DFT results

Within r²SCAN+rVV10, C12H10CrO3S (P21) is found to have a main component V_zz of the EFG tensor at Cr of 3.59 ×10²¹ V/m², a (V_xx − V_yy)/V_zz at the Cr site of 0.26, an abs(C_Q) for Cr of 13.0 MHz, a highest NQR transition frequency for Cr of 6.58 MHz, a main component V_zz of the EFG tensor at S of -28.0 ×10²¹ V/m² and a (V_xx − V_yy)/V_zz at the S site of 0.61. Within r2SCAN, Y4Ru2Au (R-3m) is found to have a main component V_zz of the EFG tensor at Ru of 0.43 ×10²¹ V/m², a (V_xx − V_yy)/V_zz at the Ru site of 0.00, an abs(C_Q) for Ru of 4.84 MHz and a highest NQR transition frequency for Ru of 1.45 MHz. Within r2SCAN, Zr(AsO4)F (C2/m) is found to have a main component V_zz of the EFG tensor at Zr of 7.58 ×10²¹ V/m², a (V_xx − V_yy)/V_zz at the Zr site of 0.69, an abs(C_Q) for Zr of 32.3 MHz, a highest NQR transition frequency for Zr of 8.98 MHz, a main component V_zz of the EFG tensor at As of 6.67 ×10²¹ V/m² and a (V_xx − V_yy)/V_zz at the As site of 0.93. C6H8Cl2N4 (C2/c) was studied in r²SCAN+rVV10, where its main component V_zz of the EFG tensor at Cl equals 4.12 ×10²¹ V/m², its (V_xx − V_yy)/V_zz at the Cl site equals 0.77, its abs(C_Q) for Cl equals 8.15 MHz and its highest NQR transition frequency for Cl equals 4.45 MHz. YPO4·2H2O (C2/c) was studied in r²SCAN+rVV10, where its main component V_zz of the EFG tensor at Y equals -2.85 ×10²¹ V/m², its (V_xx − V_yy)/V_zz at the Y site equals 0.95, its main component V_zz of the EFG tensor at P equals -1.04 ×10²¹ V/m² and its (V_xx − V_yy)/V_zz at the P site equals 0.62. Sc3ZrPd4 (R-3m) was studied in r2SCAN, where its main component V_zz of the EFG tensor at Zr equals 0.58 ×10²¹ V/m², its (V_xx − V_yy)/V_zz at the Zr site equals 0.00, its abs(C_Q) for Zr equals 2.45 MHz and its highest NQR transition frequency for Zr equals 0.736 MHz. Rb6TeI2Br2 (C2/m) was studied in r²SCAN+rVV10, where its main component V_zz of the EFG tensor at Te equals 5.76 ×10²¹ V/m², its (V_xx − V_yy)/V_zz at the Te site equals 0.41, its main component V_zz of the EFG tensor at I equals -1.66 ×10²¹ V/m², its (V_xx − V_yy)/V_zz at the I site equals 0.04, its abs(C_Q) for I equals 27.6 MHz and its highest NQR transition frequency for I equals 8.29 MHz. RhSi4P4 (P1) was studied in r2SCAN, where its main component V_zz of the EFG tensor at Rh equals 2.24 ×10²¹ V/m² and its (V_xx − V_yy)/V_zz at the Rh site equals 0.91. CsSmTiS4 (P21/m) was studied in r²SCAN+rVV10, where its main component V_zz of the EFG tensor at Cs equals 5.69 ×10²¹ V/m², its (V_xx − V_yy)/V_zz at the Cs site equals 0.78, its abs(C_Q) for Cs equals 0.472 MHz, its highest NQR transition frequency for Cs equals 0.095 MHz, its main component V_zz of the EFG tensor at Ti equals -3.15 ×10²¹ V/m² and its (V_xx − V_yy)/V_zz at the Ti site equals 0.58. Within r2SCAN, Mg4PdGa (C2/c) is found to have a main component V_zz of the EFG tensor at Pd of -14.2 ×10²¹ V/m², a (V_xx − V_yy)/V_zz at the Pd site of 0.22, an abs(C_Q) for Pd of 227 MHz, a highest NQR transition frequency for Pd of 67.5 MHz, a main component V_zz of the EFG tensor at Ga of 6.08 ×10²¹ V/m² and a (V_xx − V_yy)/V_zz at the Ga site of 0.16. Within r2SCAN, La3SbO7 (Cmcm) is found to have a main component V_zz of the EFG tensor at Sb of 11.5 ×10²¹ V/m², a (V_xx − V_yy)/V_zz at the Sb site of 0.07, an abs(C_Q) for Sb of 151 MHz and a highest NQR transition frequency for Sb of 45.2 MHz. Al2BiAs (I-42d) was studied in r²SCAN+rVV10, where its main component V_zz of the EFG tensor at Al equals -0.59 ×10²¹ V/m², its (V_xx − V_yy)/V_zz at the Al site equals 0.62, its abs(C_Q) for Al equals 2.08 MHz, its highest NQR transition frequency for Al equals 0.587 MHz, its main component V_zz of the EFG tensor at Bi equals -2.61 ×10²¹ V/m² and its (V_xx − V_yy)/V_zz at the Bi site equals 0.00. Within r²SCAN+rVV10, BiMnIn2Se6 (C2/c) is found to have a main component V_zz of the EFG tensor at Bi of 2.81 ×10²¹ V/m², a (V_xx − V_yy)/V_zz at the Bi site of 0.67, an abs(C_Q) for Bi of 28.6 MHz, a highest NQR transition frequency for Bi of 4.59 MHz, a main component V_zz of the EFG tensor at Mn of -0.46 ×10²¹ V/m² and a (V_xx − V_yy)/V_zz at the Mn site of 0.05. Within r2SCAN, Sr4CaFe2O6S2 (P-4m2) is found to have a main component V_zz of the EFG tensor at S of 1.59 ×10²¹ V/m², a (V_xx − V_yy)/V_zz at the S site of 0.29, an abs(C_Q) for S of 2.67 MHz and a highest NQR transition frequency for S of 1.35 MHz. Within r2SCAN, YPt3Zn2 (P63/mmc) is found to have a main component V_zz of the EFG tensor at Y of -2.98 ×10²¹ V/m², a (V_xx − V_yy)/V_zz at the Y site of 0.00, a main component V_zz of the EFG tensor at Zn of 3.10 ×10²¹ V/m², a (V_xx − V_yy)/V_zz at the Zn site of 0.00, an abs(C_Q) for Zn of 9.16 MHz and a highest NQR transition frequency for Zn of 2.75 MHz. Ba4TiP4 (P42/nmc) was studied in r²SCAN+rVV10, where its main component V_zz of the EFG tensor at Ba equals 4.68 ×10²¹ V/m², its (V_xx − V_yy)/V_zz at the Ba site equals 0.64, its abs(C_Q) for Ba equals 26.7 MHz, its highest NQR transition frequency for Ba equals 14.2 MHz, its main component V_zz of the EFG tensor at Ti equals 0.98 ×10²¹ V/m² and its (V_xx − V_yy)/V_zz at the Ti site equals 0.00. Within r²SCAN+rVV10, Ca2CoSi (Fmm2) is found to have a main component V_zz of the EFG tensor at Ca of -0.45 ×10²¹ V/m², a (V_xx − V_yy)/V_zz at the Ca site of 0.38, an abs(C_Q) for Ca of 0.445 MHz, a highest NQR transition frequency for Ca of 0.094 MHz, a main component V_zz of the EFG tensor at Co of 2.76 ×10²¹ V/m² and a (V_xx − V_yy)/V_zz at the Co site of 0.53. Within r2SCAN, YSc4S4 (C2/m) is found to have a main component V_zz of the EFG tensor at Y of -1.75 ×10²¹ V/m² and a (V_xx − V_yy)/V_zz at the Y site of 0.33. Ba2CuAu6Ge (R-3m) was studied in r2SCAN, where its main component V_zz of the EFG tensor at Ba equals -1.39 ×10²¹ V/m², its (V_xx − V_yy)/V_zz at the Ba site equals 0.04, its abs(C_Q) for Ba equals 7.96 MHz, its highest NQR transition frequency for Ba equals 3.98 MHz, its main component V_zz of the EFG tensor at Cu equals -2.89 ×10²¹ V/m² and its (V_xx − V_yy)/V_zz at the Cu site equals 0.01. Zr5GaSn3 (P63/mcm) was studied in r2SCAN, where its main component V_zz of the EFG tensor at Ga equals 4.20 ×10²¹ V/m², its (V_xx − V_yy)/V_zz at the Ga site equals 0.00, its abs(C_Q) for Ga equals 17.4 MHz, its highest NQR transition frequency for Ga equals 8.69 MHz, its main component V_zz of the EFG tensor at Sn equals -8.99 ×10²¹ V/m² and its (V_xx − V_yy)/V_zz at the Sn site equals 0.77. Within r2SCAN, YPd7As2 (I4/mmm) is found to have a main component V_zz of the EFG tensor at Y of -0.45 ×10²¹ V/m², a (V_xx − V_yy)/V_zz at the Y site of 0.00, a main component V_zz of the EFG tensor at As of 2.52 ×10²¹ V/m², a (V_xx − V_yy)/V_zz at the As site of 0.00, an abs(C_Q) for As of 18.9 MHz and a highest NQR transition frequency for As of 9.46 MHz. PrAsSe (P4/nmm) was studied in r2SCAN, where its main component V_zz of the EFG tensor at As equals -36.2 ×10²¹ V/m², its (V_xx − V_yy)/V_zz at the As site equals 0.00, its abs(C_Q) for As equals 272 MHz, its highest NQR transition frequency for As equals 136 MHz, its main component V_zz of the EFG tensor at Se equals -3.85 ×10²¹ V/m² and its (V_xx − V_yy)/V_zz at the Se site equals 0.00. Within r2SCAN, SrScIr4 (F-43m) is found to have a main component V_zz of the EFG tensor at Sr of 0.00 ×10²¹ V/m² and a main component V_zz of the EFG tensor at Sc of 0.00 ×10²¹ V/m². C25H20Cl4O8S4Si (I-4) was studied in r²SCAN+rVV10, where its main component V_zz of the EFG tensor at Cl equals 40.5 ×10²¹ V/m², its (V_xx − V_yy)/V_zz at the Cl site equals 0.02, its abs(C_Q) for Cl equals 80.1 MHz and its highest NQR transition frequency for Cl equals 40.0 MHz. Within r²SCAN+rVV10, C6H18N2O6P2 (P21/c) is found to have a main component V_zz of the EFG tensor at P of -2.42 ×10²¹ V/m², a (V_xx − V_yy)/V_zz at the P site of 0.91, a main component V_zz of the EFG tensor at N of -4.01 ×10²¹ V/m², a (V_xx − V_yy)/V_zz at the N site of 0.18, an abs(C_Q) for N of 1.98 MHz and a highest NQR transition frequency for N of 1.58 MHz. Within r2SCAN, ScNiIn2 (Cmcm) is found to have a main component V_zz of the EFG tensor at Sc of -2.48 ×10²¹ V/m², a (V_xx − V_yy)/V_zz at the Sc site of 0.85, an abs(C_Q) for Sc of 13.2 MHz, a highest NQR transition frequency for Sc of 2.61 MHz, a main component V_zz of the EFG tensor at Ni of 2.22 ×10²¹ V/m² and a (V_xx − V_yy)/V_zz at the Ni site of 0.83. Within r²SCAN+rVV10, Tl5At3Br2 (C2/m) is found to have a main component V_zz of the EFG tensor at Br of -2.71 ×10²¹ V/m², a (V_xx − V_yy)/V_zz at the Br site of 0.06, an abs(C_Q) for Br of 20.2 MHz and a highest NQR transition frequency for Br of 10.1 MHz. Ti2FeAs (P21/m) was studied in r2SCAN, where its main component V_zz of the EFG tensor at Fe equals -3.09 ×10²¹ V/m², its (V_xx − V_yy)/V_zz at the Fe site equals 0.38, its main component V_zz of the EFG tensor at As equals 4.20 ×10²¹ V/m², its (V_xx − V_yy)/V_zz at the As site equals 0.22, its abs(C_Q) for As equals 31.6 MHz and its highest NQR transition frequency for As equals 15.9 MHz. RbLaPuCl6 (P-31c) was studied in r²SCAN+U, where its main component V_zz of the EFG tensor at Rb equals 0.38 ×10²¹ V/m², its (V_xx − V_yy)/V_zz at the Rb site equals 0.00, its abs(C_Q) for Rb equals 1.22 MHz, its highest NQR transition frequency for Rb equals 0.612 MHz, its main component V_zz of the EFG tensor at La equals 2.60 ×10²¹ V/m² and its (V_xx − V_yy)/V_zz at the La site equals 0.00. Within r2SCAN, SrLa2Pt9 (R-3m) is found to have a main component V_zz of the EFG tensor at Sr of 9.94 ×10²¹ V/m², a (V_xx − V_yy)/V_zz at the Sr site of 0.00, an abs(C_Q) for Sr of 73.3 MHz, a highest NQR transition frequency for Sr of 12.2 MHz, a main component V_zz of the EFG tensor at La of 1.99 ×10²¹ V/m² and a (V_xx − V_yy)/V_zz at the La site of 0.00. La7AsN5 (Cmcm) was studied in r2SCAN, where its main component V_zz of the EFG tensor at As equals -5.91 ×10²¹ V/m², its (V_xx − V_yy)/V_zz at the As site equals 0.25, its abs(C_Q) for As equals 44.4 MHz and its highest NQR transition frequency for As equals 22.5 MHz. Within r²SCAN+rVV10, Sr3Ga2As4 (C2/c) is found to have a main component V_zz of the EFG tensor at Ga of 1.57 ×10²¹ V/m², a (V_xx − V_yy)/V_zz at the Ga site of 0.84, an abs(C_Q) for Ga of 6.51 MHz and a highest NQR transition frequency for Ga of 3.62 MHz.